Computed values

DFT-r2SCAN predicts that the (0001) surface of Cu3Ir3S8 (R-3m) has a work function of 5.23 eV.
DFT-r2SCAN gives a (121) slab of YCoNi (#74) a work function of 3.38 eV.
DFT-r2SCAN predicts that a (10-12) slab of ZrAgZn (#194) has a work function of 4.02 eV.
r2SCAN+rVV10 gives a (100) slab of Zr4TiSiSb2 (#140) a work function of 4.05 eV.
DFT-r2SCAN predicts that the (100) surface of CrGeO2 (R-3m) has a work function of 4.04 eV.
DFT-r2SCAN predicts that a (11-20) slab of V5Ge3B (#193) has a work function of 4.61 eV.
DFT-r2SCAN gives a (010) slab of ScGe (#62) a work function of 3.80 eV.
DFT-r2SCAN predicts that a (010) slab of HfTi2C3 (#71) has a work function of 4.41 eV.
DFT-r2SCAN predicts that the (10-11) surface of Sm2Co15Ga2 (R-3m) has a work function of 3.70 eV.
DFT-r2SCAN gives a (010) slab of Hf3Os (#71) a work function of 4.33 eV.
DFT-r2SCAN predicts that the (116) surface of Cu3Au4Al (I4/mmm) has a work function of 4.77 eV.
DFT-r2SCAN predicts that a (105) slab of TmFe2B2 (#139) has a work function of 3.15 eV.
DFT-r2SCAN predicts that a (0001) slab of Hf5Sb3 (#193) has a work function of 3.41 eV.
DFT-r2SCAN gives a (10-10) slab of Hf3GeN2 (#194) a work function of 2.96 eV.
r2SCAN+rVV10 predicts that a (001) slab of Ag2CuSnS4 (#121) has a work function of 5.52 eV.
DFT-r2SCAN predicts that a (001) slab of ErSi (#62) has a work function of 3.32 eV.
DFT-r2SCAN gives a (10-10) slab of Nb5Ga4 (#193) a work function of 4.71 eV.
r2SCAN+rVV10 gives the (10-12) surface of Zr2CSe MAX phase (P63/mmc) a work function of 3.30 eV.
r2SCAN+rVV10 predicts that the (010) surface of Sr4GaSb (Pnma) has a work function of 2.74 eV.
DFT-r2SCAN gives a (11-20) slab of Zr5CuPb3 (#193) a work function of 4.13 eV.
DFT-PBEsol gives a (10-10) slab of Ta6W (#148) a work function of 4.57 eV.
DFT-r2SCAN gives the (01-15) surface of SrHf3N4 (R-3m) a work function of 2.78 eV.
DFT-r2SCAN gives a (21-30) slab of ScZrSn (#194) a work function of 3.69 eV.
DFT-r2SCAN gives the (110) surface of LiMg2Ga (Fm-3m) a work function of 3.72 eV.